Compound	Space group	Functional	Calculated band gap [eV]	experiment
Ni3HgN	Pm-3m, #221	r2SCAN	0.00	-
CsAu2P	R-3m	HSE06	2.03	-
CsAuHg	F-43m, #216	PBE	1.48	-
CuScTe2	C2/m	HSE06	0.82	-
WO3	Cmcm, #63	r2SCAN+rVV10	0.00	WO3 (phase not stated): band gap = 2.7 eV (indirect, approximate)
Rb2LiAlF6	P4/mmm	r2SCAN0	10.59	-
Cs2LuInF6	Fm-3m	HSE06	4.80	-
Au3InCl6	R-3, #148	HSEsol	3.47	-